First-principles data

cubic MoSc (space group Pm-3m), (211) face / DFT-PBEsol / work function: 3.16 eV
tetragonal AlGaMg (space group I41/amd), (118) face / DFT-r2SCAN / work function: 3.78 eV
tetragonal MnZn5Zr6 (space group P4/mmm), (102) face / DFT-r2SCAN / work function: 3.86 eV
Zr5N2 (space group C2/c), (010) surface / DFT-r2SCAN / work function: 3.41 eV
La2Mg2Al15 (space group R-3m), (01-12) surface / DFT-r2SCAN / work function: 3.86 eV
trigonal Cu2NaTe2 (space group P-3m1), (10-11) face / r²SCAN+rVV10 / work function: 4.80 eV
ferrite (elemental iron), (321) face / DFT-r2SCAN / work function: 4.27 eV [experimental value: Fe (Im-3m): work function 4.7 eV (approximate value, photoelectric)]
tetragonal InMg8 (space group I4/mmm), (301) face / DFT-r2SCAN / work function: 3.88 eV
monoclinic Ba5Br5Ge (space group C2/m), (110) face / DFT-r2SCAN / work function: 2.23 eV
monoclinic Cd5Na7 (space group C2/m), (111) face / r²SCAN+rVV10 / work function: 2.61 eV
rhombohedral Co2Fe2Ge (space group R-3m), (11-20) face / DFT-r2SCAN / work function: 4.77 eV
hexagonal Ga3Pd2Pr (space group P6/mmm), (11-20) face / DFT-r2SCAN / work function: 4.12 eV
monoclinic Co5Ir2 (space group C2/m), (111) face / DFT-r2SCAN / work function: 4.75 eV
monoclinic Fe3Ir8 (space group C2/m), (113) face / DFT-r2SCAN / work function: 5.22 eV
cubic BInTi3 (space group Pm-3m), (110) face / DFT-r2SCAN / work function: 2.95 eV
orthorhombic Co2InSc6 (space group Immm), (011) face / DFT-r2SCAN / work function: 3.91 eV
rhombohedral N5Sc8 (space group R-3m), (0001) face / DFT-r2SCAN / work function: 4.54 eV
orthorhombic NPbTi3 (space group Cmcm), (130) face / DFT-r2SCAN / work function: 3.87 eV
monoclinic HfN6Ta3 (space group P21/m), (20-1) face / DFT-r2SCAN / work function: 4.00 eV
tetragonal Pd4Sc3Ti (space group P4/mmm), (111) face / DFT-r2SCAN / work function: 3.54 eV
LiMgAg3 (space group P21/m), (10-3) surface / DFT-r2SCAN / work function: 3.93 eV
trigonal Hf3MoZn2 (space group P-3m1), (10-13) face / DFT-r2SCAN / work function: 3.71 eV
Cu2AlSi2 (space group P4/nmm), (111) surface / DFT-r2SCAN / work function: 4.60 eV
hexagonal AlNZr2 (space group P63/mmc), (10-10) face / DFT-r2SCAN / work function: 3.65 eV
trigonal Co2La9Pb3 (space group P-3m1), (01-11) face, no spin / DFT-r2SCAN / work function: 2.40 eV
tetragonal Pd2SrZn2 (space group I4/mmm), (101) face / DFT-r2SCAN / work function: 2.92 eV
rhombohedral As2Cu4Sr (space group R-3m), (10-17) face / r²SCAN+rVV10 / work function: 4.15 eV
Mg3HfIr4 (space group P4/mmm), (111) surface / DFT-r2SCAN / work function: 4.11 eV
MoBe (space group Cmcm), (150) surface / DFT-r2SCAN / work function: 4.64 eV
monoclinic Ge2Li6Zn (space group C2/m), (20-1) face / DFT-r2SCAN / work function: 2.78 eV
monoclinic C4IrSc3 (space group C2/m), (010) face / DFT-r2SCAN / work function: 1.99 eV
cubic AgTe2 (space group Pa-3), (210) face / r²SCAN+rVV10 / work function: 5.07 eV